At the r2SCAN+rVV10 level, a lone Sb ad-atom directly on InAs(110), with no layer in between shows an adatom–As bond length (shortest) at the most stable site of 2.72 Å, an adatom height at the lowest-energy site, relative to the outermost atom of the clean surface of 0.93 Å, a QTAIM (Bader) charge at the minimum-energy site of -0.04 e and a magnitude of the adatom's Hirshfeld magnetic moment (spin only) at the lowest-energy site of 0.63 μ_B.